AM05 predicts that ReRh3 [P63/mmc] has a calculated bandgap of 0.0 eV.
PET-OMAD-S (machine-learned potential) predicts that LuRuZn2 [I4/mmm] (remark: without LO-TO splitting) has a highest optical phonon frequency at Γ of 207 cm⁻¹.
PBEsol predicts that Ba4BiP3O10 [P1] has a Hill-averaged shear modulus GH of 22.56 GPa, a Young's modulus (Voigt–Reuss–Hill average) of 59.69 GPa, a Poisson's ratio (Voigt–Reuss–Hill average) of 0.323, a longitudinal sound velocity vl (polycrystalline) of 3.988 km/s, a vt (polycrystal) of 2.041 km/s and a Debye temperature from elastic constants of 263.6 K.
HSE06 gives HgBe3S2Se2 [Pmm2] a calculated bandgap of 2.4 eV.
HSE06 gives IrAg7 [Fm-3m] (under biaxial strain of -1.5% in the (001) plane) a DOS near EF (about ±0.2 eV) of 0.304 states/eV per atom, a strain energy Es of 2.210 meV/atom and an average of the two in-plane principal stresses (tension taken as positive) of -1.526 GPa.
HSE06 gives Y6InSnC2 [Fm-3m] (remark: without LO-TO splitting) a highest optical phonon frequency at Γ of 492 cm⁻¹.
HSE06 gives Cd4ZnSTe4 [R3m] a calculated Eg (direct) of 1.175 eV.
r2SCAN gives cotunnite hafnium oxide [Pnma] (-2% uniaxial strain parallel to [010]) a distance from hafnium to the furthest atom in its first coordination sphere of 2.521 Å and a mean strain normal to the load axis of 0.503 %.